Computed values

- W$_{2}$Ru$_{3}$Ag$_{3}$ (Amm2, No. 38): optB86b-vdW electronic DOS in a window of about ±0.2 eV centered on the Fermi energy 0.621 states/eV per atom
- SrLaAu$_{2}$P$_{2}$ (P$\bar{3}$m1, No. 164), uniaxially strained by -3.6% along [11$\bar{2}$0], zero transverse strain: PBEsol electronic DOS in a window of about ±0.2 eV centered on the Fermi energy 0.368 states/eV per atom, strain energy per atom 17.02 meV per atom, uniaxial stress (tension positive) -7.132 GPa
- Hf$_{2}$PdSi$_{2}$ (Immm, No. 71), under 4.5 GPa: PBEsol electronic DOS in a window of about ±0.2 eV centered on the Fermi energy 0.523 states/eV per atom
- ZrRhAg2 (I4/mmm): MS2 electronic DOS in a window of about ±0.2 eV centered on the Fermi energy 0.270 states/eV per atom, avg. Fermi velocity v$_{F}$ 6.102 10⁵ m/s
- Zr$_{2}$VC$_{2}$N (P$\bar{3}$m1, No. 164): HSE06 electronic DOS in a window of about ±0.2 eV centered on the Fermi energy 0.165 states/eV per atom
- Au2AgPdIn2 (C2): HSE06 (remark: doubtful: the cells may differ in a second way, such as a distortion that only some of them made, so their differences needn't come from the stated change) electronic DOS in a window of about ±0.2 eV centered on the Fermi energy 0.218 states/eV per atom
- NiGaAl (F$\bar{4}$3m, No. 216): HISS electronic DOS in a window of about ±0.2 eV centered on the Fermi energy 0.306 states/eV per atom, avg. Fermi velocity v$_{F}$ 12.87 10⁵ m/s
- MnCo$_{5}$ (P$\bar{6}$2m, No. 189): LDA (VWN) electronic DOS in a window of about ±0.2 eV centered on the Fermi energy 1.772 states/eV per atom